Ga3AlPBi3 (Amm2) was studied in r2SCAN, where its electronic DOS in a window of about ±0.2 eV centered on the Fermi energy equals 0.074 states/eV per atom. Within SCAN, Hf2ZnAl3 (R-3m) is found to have an electronic DOS in a window of about ±0.2 eV centered on the Fermi energy of 0.408 states/eV per atom. Within r2SCAN+rVV10, Nb5Ag (Cmmm) is found to have an electronic DOS in a window of about ±0.2 eV centered on the Fermi energy of 0.921 states/eV per atom. Within r2SCAN, Cu3Ni (I4/mmm) is found to have an electronic DOS in a window of about ±0.2 eV centered on the Fermi energy of 0.435 states/eV per atom, a Fermi-surface average of v_F of 5.734 10⁵ m/s, an unscreened plasma energy averaged over polarisation directions of 6.250 eV, an ω_p (basal plane) of 6.098 eV, a c-axis unscreened plasma energy of 6.542 eV and a directionally averaged resistivity–mean free path product of 8.227 10⁻¹⁶ Ω m². Ag6Si (C2/m) was studied in r2SCAN+SOC, where its electronic DOS in a window of about ±0.2 eV centered on the Fermi energy equals 0.242 states/eV per atom. Within LDA, Hg3SnSeTe3 (P4/mmm) is found to have an electronic DOS in a window of about ±0.2 eV centered on the Fermi energy of 0.456 states/eV per atom, a G_H of 24.87 GPa, an E_Hill of 65.68 GPa, an elastic tensor component C11 of 89.99 GPa, an elastic tensor component C12 of 54.06 GPa and an elastic tensor component C13 of 35.33 GPa. Within rVV10, CeHCl2 (P63/mmc) is found to have an electronic DOS in a window of about ±0.2 eV centered on the Fermi energy of 1.546 states/eV per atom, a spin polarization near E_F of 100 % and a maximum site-projected spin moment of 0.897 μB. TiRh5 (Cmmm) (+1% uniaxial strain along [001]) was studied in HSE06, where its electronic DOS in a window of about ±0.2 eV centered on the Fermi energy equals 0.658 states/eV per atom, its strain energy equals 1.249 meV atom⁻¹ and its uniaxial stress σ (positive in tension) equals 2.932 GPa. Within HSE06, RuSi (P21/c) is found to have an electronic DOS in a window of about ±0.2 eV centered on the Fermi energy of 0.211 states/eV per atom. Within PBEsol, SrAl (I4/mmm) is found to have an electronic DOS in a window of about ±0.2 eV centered on the Fermi energy of 0.706 states/eV per atom. B1 InP (-0.75% uniaxial strain along [111]) was studied in LDA, where its electronic DOS in a window of about ±0.2 eV centered on the Fermi energy equals 0.549 states/eV per atom, its Fermi-surface average of v_F equals 7.548 10⁵ m/s, its strain energy equals 0.325 meV atom⁻¹ and its uniaxial stress σ (positive in tension) equals -0.730 GPa. SrPt5 (P6/mmm) was studied in r2SCAN, where its electronic DOS in a window of about ±0.2 eV centered on the Fermi energy equals 0.569 states/eV per atom.